Simulation summary

formula & symmetry & method & inverse screening length μ [Å⁻¹] \\
\hline
Y$_4$Al$_4$O$_{11}$ & P1, triclinic & a fit to the RPA's screening (on r²SCAN's bands) & 1.44 \\
Mg4Se3S & P-43m & a fit to the RPA's screening (on r²SCAN's bands) & 1.16 \\